Simulation summary

We ran MACE-MPA-0+D3(BJ) (machine-learned potential) on substitutional Ag on the Zn site (site 3 of 4) in ordered Mg0.125Zn0.875O (#38) (site fraction 1/14) and found that its ΔE_sub is 3.36 eV.
When substitutional B on the Ge site (site 2 of 2) in Ge2BiSb3Te8 (#1) (site fraction 1/4) is calculated with r2SCAN (remark: doubtful: it includes the strain energy of another functional's geometry), the ΔE_sub is 1.44 eV.
When Cu substituting for Cd (site 3 of 3) in CdZnTe2 (P3m1) (1 in 9) is calculated with PBEsol, the ΔE_sub is 0.92 eV.
When Zn substituting for Mg in MgO (Fm-3m) (1 in 16) is calculated with LDA (remark: doubtful: it includes the strain energy of another functional's geometry), the ΔE_sub is 2.97 eV.